Simulation summary

| compound | symmetry | theory | theoretical onset above band gap [eV] | onset of direct absorption at 10 per μm [eV] | direct absorption at 589 nm [per μm] | efficiency of an ideal solar cell 0.5 μm thick by direct absorption [%] |
|---|---|---|---|---|---|---|
| monoclinic SnSe5 | C2/m | r2SCAN+rVV10 shifted to the HSE06 gap | 0.76 | 1.77 | 44 | 12.6 |